Q: What does HSE06 hybrid DFT give for Na2MgNiF6 [P21/c]?
A: The calculated minimum vertical gap between the valence and conduction bands is 6.60 eV.

Q: What does r2SCAN+rVV10 give for Ni(O2)2F2 [Pca21]?
A: The bulk/shear modulus ratio is 2.02, the longitudinal acoustic velocity is 2.95 km s⁻¹, the transverse sound velocity is 1.61 km s⁻¹, the v_m is 1.79 km s⁻¹, the Debye temperature (Θ_D) is 229 K and the glass limit of κ_lat is 0.63 W m-1 K-1.

Q: What does r2SCAN meta-GGA give for Ga₅In₄Zn [C2, monoclinic]?
A: The shear modulus μ is 11.0 GPa, the Young's modulus is 30.9 GPa, the Poisson's coefficient ν is 0.40, the ρ is 6.84 g/cc, the bulk modulus B is 50.4 GPa and the elastic anisotropy index Aᵁ is 2.8.

Q: What does r2SCAN meta-GGA give for ZrGe₂ (zirconium digermanide) [Cmcm, orthorhombic]?
A: The elastic constant C11 is 210 GPa, the elastic constant C12 is 67.9 GPa, the elastic constant C13 is 83.8 GPa, the elastic constant C22 is 178 GPa, the elastic constant C23 is 65.3 GPa and the elastic constant C33 is 241 GPa.

Task: estimate the HSE06 hybrid DFT result for NaAsP₂O₈ [C2/m, monoclinic].
Answer: calculated minimum vertical gap between the valence and conduction bands 4.56 eV and calculated E_g^SOC 4.56 eV

Q: What does r2SCAN meta-GGA give for InPd₈Ca₃ [R3m, rhombohedral]?
A: The nearest-neighbour Pd–Pd distance is 2.68 Å, the minimum Ca–Pd interatomic distance is 3.07 Å and the minimum Pd–In interatomic distance is 3.11 Å.

Q: What does r2SCAN meta-GGA give for SnSr [Cmcm, orthorhombic]?
A: The spectral position of the reflectivity minimum is 440 nm and the dip reflectivity R_dip is 40 %.

Q: What does r2SCAN meta-GGA give for SnPd₆Mn [P4/mmm, tetragonal]?
A: The average Bader volume per Mn atom is 11.1 Å3, the average Bader volume per Pd atom is 16.2 Å3 and the average Bader volume per Sn atom is 15.2 Å3.

Task: estimate the r2SCAN meta-GGA result for AlRhNi₈La₂ [Cmmm, orthorhombic].
Answer: ρλ along the worst axis 17.8 ×10⁻¹⁶ Ω m² and current spin polarisation P -2 %

Q: What does r2SCAN meta-GGA give for Sn₂Au₂Sr [P2₁/m, monoclinic]?
A: The shear modulus μ is 15.9 GPa, the Young's modulus is 44.4 GPa, the Poisson's coefficient ν is 0.39, the ρ is 9.48 g/cc, the bulk modulus B is 68.3 GPa and the elastic anisotropy index Aᵁ is 1.0.

Task: estimate the HSE06 hybrid DFT result for C₄H₁₂Br₄CuN₂ [C2/c, monoclinic].
Answer: calculated electronic band gap 2.1 eV

Q: What does r2SCAN meta-GGA give for InAuO₂ [P6₃/mmc, hexagonal]?
A: The Au 5d electron count per atom (filled states) is 9.5, the normalized first moment of the occupied Au 5d projected density of states about the VBM is -2.60 eV, the In 5s electron count per atom (filled states) is 0.5, the normalized first moment of the occupied In 5s projected density of states about the VBM is -6.64 eV, the In 5p electron count per atom (filled states) is 0.7 and the normalized first moment of the occupied In 5p projected density of states about the VBM is -4.92 eV.

Q: What does r2SCAN meta-GGA give for Au₃MgY₂ [P3̄m1, trigonal]?
A: The minimum Mg–Au interatomic distance is 2.88 Å and the minimum Y–Au interatomic distance is 2.98 Å.

Task: estimate the r2SCAN+U result for HgCo(CO3)2 [R-3].
Answer: electron effective mass m* 0.91 m0

Q: What does r2SCAN+rVV10 give for HgAgI₃ [C2/m, monoclinic]?
A: The Ag 4d electron count per atom (filled states) is 9.9, the normalized first moment of the occupied Ag 4d projected density of states about the VBM is -3.00 eV, the Hg 5d electron count per atom (filled states) is 10, the normalized first moment of the occupied Hg 5d projected density of states about the VBM is -6.66 eV, the I 5p electron count per atom (filled states) is 5.4 and the normalized first moment of the occupied I 5p projected density of states about the VBM is -2.16 eV.

Task: estimate the r2SCAN+U result for IrFeCuO₆ [C2/c, monoclinic].
Answer: calculated minimum vertical gap between the valence and conduction bands 0.15 eV and calculated E_g^SOC 0.08 eV

Task: estimate the r2SCAN+U result for CuCrP₂O₈ [P2₁/m, monoclinic].
Answer: EFG V_zz (Cu) 18.5 ×10²¹ V/m², asymmetry parameter of the electric field gradient at Cu 0.41, magnitude of the Cu quadrupole coupling constant 98.6 MHz, max. NQR freq. (Cu) 50.6 MHz, EFG V_zz (Cr) -10.3 ×10²¹ V/m² and asymmetry parameter of the electric field gradient at Cr 0.96

Q: What does r2SCAN shifted to the HSE06 gap give for CuLiK₂H₄ [Fddd, orthorhombic]?
A: The refractive index n along [100] at λ = 589 nm is 1.96, the refractive index at 589 nm for light polarized along b is 1.84 and the RI at 589 nm (along c) is 1.82.

Task: estimate the r2SCAN meta-GGA result for TaAgCa₂O₆ [P2₁/m, monoclinic].
Answer: compression modulus 115 GPa

Q: What does HSE06 hybrid DFT give for NiMnTi2O6 [R3]?
A: The calculated electronic band gap is 3.4 eV.

Q: What does r2SCAN meta-GGA give for Pt₅MgScSi₂ [P4/mmm, tetragonal]?
A: The Im ε_inter at ħω = 0.5 eV is 54, the Im ε_inter at ħω = 0.75 eV is 55, the Im ε_inter at ħω = 1 eV is 45, the Im ε_inter at ħω = 1.25 eV is 45, the Im ε_inter at ħω = 1.5 eV is 43 and the Im ε_inter at ħω = 2 eV is 26.

Q: What does r2SCAN shifted to the HSE06 gap give for K₃AlP₂O₈ [C2/m, monoclinic]?
A: The refractive index at 589 nm at 21° to the c axis is 1.60, the refractive index at 589 nm for light polarized along b is 1.61 and the refractive index n at 22° from [100] (λ = 589 nm) is 1.62.

Task: estimate the r2SCAN+rVV10 result for C₂₂H₁₂F₈N₆NiO₂ [P1̄, triclinic].
Answer: hole effective mass along [100] 3.2 m0

Q: What does r2SCAN+rVV10 give for BiCuCa [P6₃/mmc, hexagonal]?
A: The minimum Cu–Bi interatomic distance is 2.62 Å and the minimum Ca–Cu interatomic distance is 3.33 Å.